Simulation summary

Formula & Symmetry & Functional & Result \\
\hline
MnNi7As2Te2 & I4/mmm, no. 139 & r2SCAN meta-GGA & N(E_F) with SOC 0.48 per eV per atom \\
Hf2TaRh & P4/mmm, no. 123 & r2SCAN meta-GGA & N(E_F) with SOC 0.69 per eV per atom; cohesive energy E_c including the spin-orbit interaction 6.66 eV/atom \\
ScMgTl2 & P4/mmm & r2SCAN meta-GGA & N(E_F) with SOC 0.35 per eV per atom \\
BaPd2SnSb & P21/m & r2SCAN meta-GGA & N(E_F) with SOC 0.51 per eV per atom \\
Tm2Au2In & P4/mbm, no. 127 & r2SCAN meta-GGA & N(E_F) with SOC 0.53 per eV per atom \\
BaRhAuP & P4/nmm, no. 129 & r2SCAN meta-GGA & N(E_F) with SOC 0.49 per eV per atom \\
TaTe3 & P2_1/m, no. 11 & r²SCAN+rVV10 & N(E_F) with SOC 0.20 per eV per atom \\
HfZrO & P2_1/c, no. 14 & r2SCAN meta-GGA & N(E_F) with SOC 0.28 per eV per atom; cohesive energy E_c including the spin-orbit interaction 6.75 eV/atom \\